{"formula": "low-density amorphous InGaZnO₄ (5.53 g/cm³)", "case": "In atom (bonded to 6 O; 3.91 Å from the defect) at interstitial H (charge -1; as a hydroxyl; nearest metals Zn at 2.4 Å, Ga at 2.5 Å, In at 2.5 Å, In at 2.8 Å and Ga at 3.2 Å)", "xc": "LAK on r²SCAN geometries", "remark": "such values missed their lab check, which had only other elements; a learned potential made the glass; metals trap two of the electrons, and in HSE06 such forms are almost never as stable as charge +1; includes a lasting rearrangement of the glass", "nuclear quadrupole interaction constant C_Q(¹¹⁵In) [MHz]": -203}